DFT results

loss of one H atom from adsorbed CH₃OH to the surface, forming CH₂OH* and H*, on Si-terminated CoSi₂(111) was studied in harmonic transition-state theory on rev-vdW-DF2 (remark: this method missed its lab check on barriers), where its log10(k_f/s⁻¹) at 200 °C equals -1.2, its log10(k_f/s⁻¹) at 300 °C equals 1.0, its log10(k_f/s⁻¹) at 400 °C equals 2.6, its log10 of the reverse rate coefficient in s⁻¹ per surface site at 300 °C, for unit coverages of the reacting species equals 1.9 and its log10 of the reactive sticking coefficient at 300 °C equals -10.7. Within ωB97X-D3(BJ), gaseous nBuSH⁺ (doublet, cation of: 1-butanethiol) is found to have a zero-point energy of 3.577 eV. Within r2SCAN+rVV10, the reaction O-H* + hexyne → O-(hexyne·H)* (hexyne = 3-hexyne) on amorphous TiO₂ with 4.1×10¹⁴ OH/cm² (1.46 nm² of surface per supercell) (remark: this method missed its lab check on barriers; one patch of a glass that a learned potential made; the saddle may be that of another motion) is found to have a barrier height measured from the adsorbed state of 1.06 eV and an apparent activation energy relative to the separated reactants of 0.12 eV. An O atom (bonded to 1 In, 1 Ga and 1 Zn; 3.20 Å from the defect) at interstitial H (charge -1; as H on metal; nearest metals Ga at 1.6 Å, In at 2.1 Å, Ga at 2.9 Å, Ga at 3.3 Å and Ga at 3.7 Å) in amorphous In-Ga-Zn oxide (In:Ga:Zn = 2:1:1) was studied in HSE06 on r2SCAN geometries (remark: such values missed their lab check; a learned potential made the glass; usually not the lowest form at this charge; includes a lasting rearrangement of the glass), where its ¹⁷O quadrupole coupling constant (C_Q) equals 4.98 MHz. The Vac_C defect in 4H-carborundum in P6₃mc (at the k site of C, total magnetic moment 0 μ_B for q = 0 and 1 μ_B for q = -1) was studied in HISS (remark: one charge is never the lowest (negative U); this method missed its lab check), where its transition level ε(0/-) measured from the VBM equals 3.14 eV and its transition level ε(0/-) measured down from the CBM equals 0.54 eV. Within PBEsol ΔSCF on r2SCAN+rVV10 geometries, an F atom (bonded to W, and to Al of the surface; one of 3 alike) of intact adsorbed WF6 on F/a-Al₂O₃ at 7.2 F atoms nm⁻² (surface coverage 0.90 nm⁻²) (remark: not checked against measurements; one small patch, and a learned potential made the glass; the surface is metastable, as it has a lower form; a bond of the surface opens) is found to have an E_B(F 1s) − E_B(F 1s, F bonded to W in WF₆ gas) of -0.81 eV. Within r2SCAN-D4//ωB97X-D3(BJ), the gas-phase dissociative ionization e⁻ + GaMe(OH) → Ga(OH)⁺ + CH3 + 2 e⁻ (remark: not checked against measurements) is found to have a reaction threshold energy from thermochemistry at 0 K of 10.42 eV. Within PBE0-D3(BJ)//ωB97X-D3(BJ), gaseous TaF5(NCMe) (name: (acetonitrile)pentafluorotantalum) (remark: not checked against measurements) is found to have a vertical ionization potential of 12.86 eV, an AIE (cation rearranges) of 11.64 eV, an adiabatic electron affinity of 1.26 eV and a vertical electron detachment energy of the anion of 3.08 eV. Within rev-vdW-DF2, Al/Ni-terminated NiAl(110) with adsorbed HCO is found to have a q_ads (Bader) of -0.70 e, a ΔΦ_ads at an area of 0.94 nm² per adsorbate of -0.13 eV and a harmonic ν_max of the adsorbate of 2869 cm⁻¹. The Mo_Al defect in Y₃Al₅O₁₂ garnet (at the 16a Wyckoff position with 6 O nearest neighbours, average distance 1.92 Å) was studied in r2SCAN with HSE06 band edges (remark: less sure for a partly filled d or f shell; an unsure finite-size correction; the host's gap may be too narrow), where its transition level ε(3+/2+) measured from the VBM equals 1.81 eV and its transition level ε(3+/2+) measured down from the CBM equals 4.44 eV. the removal of O₂CH from gaseous SiF₃(O₂CH) to leave SiF₃ was studied in PBE0-D3(BJ)//ωB97X-D3(BJ) (remark: not checked against measurements), where its bond dissociation energy (BDE) at 0 K equals 5.13 eV. Within r2SCAN+rVV10, the band of the O-H stretch of weakly hydrogen-bonded OH bonded to Si (the lower in wavenumber of 2 such; one mode per cell) at the reacting site after the step O-H* + HfBr4 → O-HfBr3* + HBr on α-cristobalite SiO2(101) with 4.9 single silanols per nm² (1.6 nm² cell) (remark: such values missed their lab check in r2SCAN+rVV10; the product may have lower forms; rough for a hydrogen-bonded group) is found to have an anharmonic vibrational frequency in the Morse approximation of 3408 cm⁻¹. The reaction AsH2C(CH3)3(g) → AsHC(CH3)3* + H* (dissociative adsorption) at the two atoms of one dimer (bare Ge and bare Ge) on unpassivated, adsorbate-free Ge(001) surface, 2×1 (slab model with a 2.56 nm² lateral cell) was studied in r2SCAN+rVV10, where its ΔZPE‡ (transition state minus adsorbed state) equals -0.08 eV, its ZPE correction to the apparent activation barrier, measured from the separated reactants equals -0.06 eV, its zero-point vibrational contribution to ΔE_ads in the pre-reaction state equals 0.02 eV and its change in zero-point energy from the separated reactants to the product equals 0.01 eV. An O atom (bonded to 4 In; 3.50 Å from the defect) at interstitial H (charge -1; as a hydroxyl; nearest metals Zn at 2.4 Å, In at 2.4 Å, In at 2.8 Å, Zn at 3.0 Å and In at 3.0 Å) in amorphous indium-zinc oxide (1:2 In:Zn) was studied in r²SCAN (remark: such values missed their lab check; a learned potential made the glass; it may ionize in a larger cell; metals trap two of the electrons, and in HSE06 such forms are almost never as stable as charge +1), where its ¹⁷O quadrupole coupling constant (C_Q) equals -2.29 MHz and its electric field gradient asymmetry parameter equals 0.11. gaseous AsO2(OH) (name: hydroxodioxoarsenic) was studied in ωB97M-V//ωB97X-D3(BJ) (remark: not checked against measurements), where its vertical ionization potential equals 12.09 eV, its adiabatic ionisation potential (AIP) equals 11.51 eV, its electron affinity at the fixed neutral geometry equals 0.83 eV, its adiabatic electron affinity equals 2.42 eV and its vertical electron detachment energy of the anion equals 3.55 eV. Within r2SCAN+rVV10, the reaction CoCp(CO)2 → C7H4CoO2* + H* (by C-H scission; CoCp(CO)2 = dicarbonyl(cyclopentadienyl)cobalt) at a full inhibitor layer of acetylacetone (enol) (bound by Hacac → C5H7O2* + ½ H2; 2.5 per nm²) on clean Ru(0001) (1.57 nm² of surface per supercell) (remark: not checked against measurements; the inhibitors move aside, over an unknown barrier) is found to have an apparent activation energy relative to the separated reactants of 0.13 eV, a barrier height measured from the adsorbed state of 0.88 eV, a shift of the transition-state energy by the inhibitor, inhibited less uninhibited surface, each at its best site of 3.35 eV and a ΔE, separated reactants → adsorbed products of -0.28 eV. the breaking of the Si-Ge bond in a cluster model of SiGe, SiH₂(GeH₃)-GeH₃, on reaction with NH₃ in the aqueous phase (direct mechanism with no adduct intermediate, 3 additional explicit waters, etchant concentration 1 mol/L) was studied in r2SCAN-D4/SMD//B3LYP-D4 (remark: this method missed its lab check), where its Gibbs energy change ΔG for forming the prereaction complex from the separated reactants at 25 °C equals 28.4 kJ/mol, its ΔG(INT) relative to isolated reactants (bond cleaved, new group on central atom, T = 25 °C) equals 111.4 kJ/mol, its Gibbs energy ΔG of transition state 2 (transfer of hydrogen) relative to the infinitely separated reactants at 25 °C equals 117.0 kJ/mol and its ΔG of the product complex vs. separated reactants (25 °C) equals 0.8 kJ/mol. Within rev-vdW-DF2, RhCp adsorbed on Rh(111) precovered with 7.9 CO per nm² (1.01 nm² cell) (remark: this method missed its lab check on clean surfaces) is found to have a formation energy w.r.t. Rh(s) + CH₄(g) + H₂(g) of 4.82 eV and a change in adsorption energy relative to the clean surface (positive = weaker binding) of -0.26 eV. anatase (TiO₂)_16 containing 1 substitutional Zr at Ti positions (sp. gr. P4̄m2, zero applied stress, in the ideal anatase basis with b ≥ a) was studied in r2SCAN+rVV10 (remark: not checked against measurements), where its unit cell parameter a equals 3.789 angstrom, its lattice constant b equals 3.789 angstrom, its c-axis length equals 9.614 angstrom and its V_cell/Z equals 34.50 Å³. Within GGA-PBEsol, the band of the symmetric Mo-O stretch of O bonded to Mo (one mode per cell) at the reacting site after the step Si-H* + MoO2Cl2 → Si-MoO2Cl* + HCl on Si(110) with each topmost Si atom capped by a single H (computational cell 1.3 nm² in area) (remark: the product may have lower forms) is found to have an average bond length for the stretching mode of 1.691 angstrom. acidic Si–C hydrolysis (cluster: Si(OH)₂F-CH₃, model for: low-k SiCOH, etchant: aq. H₃O⁺) (3 additional explicit H₂O, etchant at 1 mol L⁻¹, associative reaction path) was studied in ωB97M-V/C-PCM//B3LYP-D4 (remark: this method missed its lab check; the change with temperature is unreliable; probably too high, as the hydronium must stay beside the bond), where its log10(k_Eyring/s⁻¹) per bond at 80 °C with 1 mol/L etchant equals -18.1 and its log10(k_Eyring/s⁻¹) per bond at 160 °C with 1 mol/L etchant equals -14.3. Pt_4 cluster on the clean ZrN(100) surface (lowest-energy isomer identified, without surface reaction) was studied in r2SCAN+rVV10 (remark: this method missed its lab check), where its per-atom dissociation energy of the supported cluster into isolated adatoms equals 0.40 eV, its energy per atom above the bulk-metal reference equals 0.41 eV, its average binding energy per atom of the supported cluster, free-atom reference (positive = bound) equals 5.70 eV and its binding energy relative to separate adsorbed clusters of 2 and 2 atoms (positive if bound) equals 1.10 eV. Within r2SCAN+rVV10//rev-vdW-DF2, the reaction Al(EtCp)Cl2* → AlCl2* + (EtCp)* on Al/Ir-terminated IrAl(110) (remark: the same calculation in rev-vdW-DF2 missed its lab check) is found to have an activation energy (E_a) relative to the adsorbed reactant state of 0.77 eV and an E_TS relative to the gas-phase reactant of -2.85 eV. Within HSE06 on r2SCAN geometries, an O atom (bonded to 1 In and 3 Zn; 3.39 Å from the defect) at an O vacancy holding one H (charge -1; as H on metal; the missing O was bonded to 4 Zn; nearest metals Zn at 1.3 Å, Zn at 1.7 Å, Zn at 1.7 Å, Zn at 2.8 Å and In at 3.3 Å) in amorphous In-Zn oxide (In:Zn = 1:3) (remark: such values missed their lab check; a learned potential made the glass; it may ionize in a larger cell; metals trap two of the electrons, and in HSE06 such forms are almost never as stable as charge +1; includes a lasting rearrangement of the glass) is found to have a ¹⁷O quadrupole coupling constant (C_Q) of 1.51 MHz. Within r2SCAN+rVV10, a (111) superlattice composed of the perovskites SrTiO₃ and CaTiO₃ (alternating 2 and 2 cation planes, zero stress) (remark: not checked against measurements) is found to have a ΔE vs. 0.5 SrTiO₃ (perovskite) + 0.5 CaTiO₃ (perovskite) of 70.0 meV per formula unit. Within r²SCAN, YOsB₂ (yttrium osmium boride) in Pnma (r2SCAN-optimized geometry with lattice parameters b < a < c) is found to have a ballistic conductance per unit area across the (111) plane of 0.231 ×10¹⁵ S/m². Pd adsorbed on free-standing single-layer h-BN was studied in rev-vdW-DF2, where its most stable charge state for E_F at midgap equals 0.00 e. Within r²SCAN, a Ga atom (bonded to 4 O; 3.54 Å from the defect) at an O vacancy holding two H (charge +2; as one H on metal and a hydroxyl; the missing O was bonded to 3 Ga; nearest metals Ga at 2.0 Å, Ga at 2.2 Å, Ga at 2.6 Å, Ga at 3.2 Å and Ga at 3.4 Å) in amorphous indium-gallium oxide (1:5 In:Ga) (remark: such values missed their lab check; a learned potential made the glass) is found to have a gallium-71 quadrupolar coupling C_Q of 13.9 MHz and an electric field gradient asymmetry parameter of 0.68. Within rev-vdW-DF2, H adatom on free-standing monolayer MoSi₂N₄ (remark: depends on the cell's size; one charge is never the lowest in HSE06 (negative U); such values missed their lab check) is found to have a transition level ε(0/-) measured from the VBM of 0.62 eV, a transition level ε(0/-) measured down from the CBM of 1.14 eV and a (0/-1) charge transition level relative to the vacuum level of -4.96 eV. One impact of a neutral 5 eV Ar atom on (0001) surface of graphite (incident angle 45° (0° = normal), undeflected path 2.00 Å from one C and 1.01 Å from a second, both in the top layer, sample at 0 K, depths referenced to the topmost host atom, negative outward) was studied in r2SCAN molecular dynamics (remark: one trajectory, not a mean), where its projectile depth at 1.3 fs equals -3.48 angstrom, its projectile depth at 15.6 fs equals -2.98 angstrom, its projectile depth at 28.6 fs equals -2.55 angstrom, its projectile depth at 44.2 fs equals -2.14 angstrom, its projectile depth at 52 fs equals -2.03 angstrom and its projectile depth at 62.4 fs equals -2.01 angstrom. Within r2SCAN + harmonic transition-state theory, a Si dangling bond (backed by three Si) near the interface of HfSiO4 on Si(001) (0.5 Å into the Si from interface 2, the lower (001) face of Si against HfSiO4, total charge +1, reaction: Si-H + H in a bond of the channel → bare Si + H2) (remark: one path at one site in one model; the H2 is bound to the site; only H's modes are counted; no tunnelling; the same calculation in HSE06 missed its lab check) is found to have a k_H/k_D for the forward reaction at 125 °C of 2.1, a k_H/k_D for the forward reaction at 400 °C of 1.7, a hydrogen-to-deuterium isotope effect on the backward reaction rate at 125 °C of 2.3 and a hydrogen-to-deuterium isotope effect on the backward reaction rate at 400 °C of 2.0. an isolated neutral Sc–Sn atom pair (lowest electronic state found, head-on collision, vs. center-of-mass energy) was studied in scalar-relativistic r2SCAN (remark: not checked against measurements), where its turning-point distance for a collision energy of 1000 eV equals 0.605 angstrom and its turning-point distance for a collision energy of 3000 eV equals 0.4154 angstrom.